- Al2BP3 in I-4m2, sheared by +6.75% between the [001] and [110] axes: HSE calculated energy gap 1.33 eV
- HfPtS4 in P-3m1, +2% (0001) biaxial strain: optB88-vdW E_strained − E_unstrained 9.565 meV per atom, direction-averaged in-plane stress σ_ip (positive for tension) 3.594 GPa
- MgZn2WO6 in R3: r²SCAN direction-averaged hole mass m_h (harmonic mean) 1.856 mₑ, Voigt–Reuss–Hill shear modulus 77.32 GPa, aggregate Young's modulus Y (VRH) 199.2 GPa, c11 281.7 GPa, c12 120.4 GPa
- Ag2Au2SnSb in P4mm: HSE (remark: without LO-TO splitting) top zone-centre optical mode 143 cm⁻¹
- LuBi2O4Cl in P4/mmm, in the SmBi2O4Cl lattice: r²SCAN softest optical mode frequency at q = 0 (negative if unstable) 52.84 cm⁻¹
- ZrSi2 in Cmcm, -3% biaxial strain parallel to (001), zero out-of-plane strain: GGA-PBEsol average DOS within approximately ±0.2 eV of the Fermi level 0.188 states/eV per atom, E_strained − E_unstrained 29.69 meV per atom, direction-averaged in-plane stress σ_ip (positive for tension) -10.40 GPa
- InGaS2 in P2_1/m, +2.4% biaxial strain parallel to (010), zero out-of-plane strain: r²SCAN E_strained − E_unstrained 3.601 meV per atom, direction-averaged in-plane stress σ_ip (positive for tension) 0.800 GPa
- Cd2Mn2SeTe3 in P3m1: r²SCAN (remark: not the ground state) cell volume per atom 31.9 Å³ per atom
- PbSnSSe in P2/m: MACE-MPA-0 (machine-learned potential) softest optical mode frequency at q = 0 (negative if unstable) -73.45 cm⁻¹
- SrNiAuCd in R3m, +3% biaxial strain in the (11-20) plane: GGA-PBEsol softest optical mode frequency at q = 0 (negative if unstable) 65.27 cm⁻¹
- Ti3MoSi2 in Cmmm: r²SCAN cell volume per atom 14.9 Å³ per atom
- InGa2AlP3Sb in Cm: PET-OMAD-S (machine-learned potential) ΔE_f -0.26 eV per atom
- Ru2Cu in I4/mmm, in the Ru2Pt lattice: GGA-PBEsol room-temperature resistivity 9.6 μΩ cm
- MgZnS2 in R-3m: SevenNet-0 (machine-learned potential) (remark: without LO-TO splitting) top zone-centre optical mode 458 cm⁻¹
- LaCoNiP2 in I-4m2, -1% biaxial strain in the (001) plane: PET-OMat-S (machine-learned potential) E_strained − E_unstrained 1.374 meV per atom, direction-averaged in-plane stress σ_ip (positive for tension) -1.370 GPa
- TiPS in Immm: PET-OMat-S (machine-learned potential) ΔE_f -1.00 eV per atom